With r²SCAN, we obtain for GaAl2(PO4)3 (No. 5) a mean Bader basin volume (Ga) of 8.6 Å³, a mean Bader basin volume (Al) of 3.5 Å³, a mean Bader basin volume (P) of 2.7 Å³ and a mean Bader basin volume (O) of 17.4 Å³.
With r²SCAN, we obtain for SrRh4B (P6/mmm) a mean interband ε2 from 800 to 2500 nm of 46.
With r²SCAN, we obtain for Eu6CrSi2S14 (P3) a states at the Fermi level of 0.86 per eV per atom.
With r²SCAN, we obtain for the Ti-Ta-Mo compound Ti4Ta2Mo (No. 2) a computed band gap of 0.00 eV.
Calculations on PaNbO5 (protactinium niobium oxide) (No. 17) with r²SCAN yield an energy of formation of -3.38 eV/atom.
With r²SCAN, we obtain for the La-Ni-Al compound LaNi2Al2 (No. 129) a computed band gap of 0.00 eV.
Calculations on the Mössbauer hyperfine parameters of 121Sb in YSbS (No. 139) with r²SCAN yield an isomer shift against InSb (Sb) of -0.99 mm/s, a quadrupole coupling (Sb) of 15.15 mm/s, a field gradient Vzz (Sb) of -34.6 ×10²¹ V/m² and a field gradient's asymmetry (Sb) of 0.05.
With r2SCAN+rVV10 shifted to the HSE06 gap, we obtain for RbVOCl4 (No. 5) a refractive index at long wavelengths of 1.96, an electronic permittivity of 3.86, a refractive index at 589 nm of 2.10, a birefringence at long wavelengths of 0.202, a birefringence at 589 nm of 0.357 and an onset of direct absorption at 1 per μm of 2.59 eV.
Calculations on Eu2TiSbO7 (No. 46) with r²SCAN yield a mean Bader charge (Eu) of 1.88 e, a mean Bader charge (Ti) of 2.37 e, a mean Bader charge (Sb) of 3.08 e and a mean Bader charge (O) of -1.31 e.
With r2SCAN+rVV10 shifted to the HSE06 gap, we obtain for YTeI (No. 59) a refractive index at 589 nm (along a) of 2.71, a refractive index at 589 nm (along b) of 2.92 and a refractive index at 589 nm (along c) of 2.53.
Calculations on YNiRhGa2 (I-4m2) with r²SCAN yield a volume of 16.8 Å³/atom.
With r²SCAN, we obtain for Ca2PdCu3Sb4 (calcium palladium copper antimonide) (No. 115) a mean interband ε2 from 800 to 2500 nm of 29.
Calculations on Cs2RbCr2Br7 (cesium rubidium chromium bromide) (No. 139) with r2SCAN+U+rVV10 yield a states at the Fermi level per eV per atom of its element (Cr 3d) of 0.74 and a states at the Fermi level per eV per atom of its element (Br 4p) of 0.073.
With r2SCAN shifted to the HSE06 gap, we obtain for Rb2SnO2S (No. 63) a refractive index at long wavelengths of 1.85, an electronic permittivity of 3.41, a refractive index at 589 nm of 1.89, a birefringence at long wavelengths of 0.075, a birefringence at 589 nm of 0.090 and a Abbe number of 25.
Calculations on C15H10F3N5O2 (No. 2) with r2SCAN+rVV10 yield an electrons per atom (filled shells, N 2p) of 3.2, a band centre from the valence band top (filled shells, N 2p) of -5.45 eV, an electrons per atom (filled shells, F 2p) of 5.1 and a band centre from the valence band top (filled shells, F 2p) of -6.32 eV.
Calculations on the Mn-Pd-In compound MnPd3In (No. 15) with r²SCAN yield a nearest neighbours (Mn–Pd) of 2.68 Å and a nearest neighbours (Pd–In) of 2.71 Å.
With r²SCAN, we obtain for SrRh2InGe (P4/nmm) a mean interband ε2 from 800 to 2500 nm of 37.
With r2SCAN+U, we obtain for YUO4 (yttrium uranium oxide) (No. 166) a mean Bader basin volume (Y) of 12.1 Å³, a mean Bader basin volume (U) of 14.5 Å³ and a mean Bader basin volume (O) of 12.6 Å³.
With r²SCAN, we obtain for the Mo-Cr-Ga compound Mo5CrGa2 (No. 115) a mean Bader basin volume (Mo) of 15.7 Å³, a mean Bader basin volume (Cr) of 11.7 Å³ and a mean Bader basin volume (Ga) of 13.8 Å³.
With r²SCAN, we obtain for the La-Ir-Pt-Ag compound La4IrPtAg2 (No. 10) a unscreened plasma energy of free electrons of 3.39 eV, a least unscreened plasma energy over polarisations of 3.21 eV, a lowest plasmon of 10.75 eV, a plasmonic quality −ε1/ε2 at 633 nm of 0.96, a sunlight absorbed by an opaque piece of 41 % and a daylight through a 10 nm film of 46 %.
Calculations on Rb2PdHBr6 (No. 12) with r2SCAN+rVV10 yield a mean Bader basin volume (Rb) of 28.6 Å³, a mean Bader basin volume (Pd) of 15.4 Å³, a mean Bader basin volume (H) of 3.7 Å³ and a mean Bader basin volume (Br) of 34.2 Å³.
Calculations on the V-Mn-Ga-Al compound VMn11Ga2Al2 (No. 166) with r²SCAN yield an electrons per atom (filled shells, V 3d) of 3.9, a band centre from the Fermi level (filled shells, V 3d) of -2.08 eV, an electrons per atom (filled shells, Mn 3d) of 5.6, a band centre from the Fermi level (filled shells, Mn 3d) of -3.35 eV, an electrons per atom (filled shells, Ga 4s) of 1.3 and a band centre from the Fermi level (filled shells, Ga 4s) of -7.45 eV.
With r2SCAN+rVV10, we obtain for La2InGaSe5 (lanthanum indium gallium selenide) (No. 36) an energy of formation of -1.49 eV/atom.
Calculations on the Sc-Be compound ScBe5 (No. 191) with r²SCAN yield a mean Bader basin volume (Sc) of 10.8 Å³ and a mean Bader basin volume (Be) of 10.3 Å³.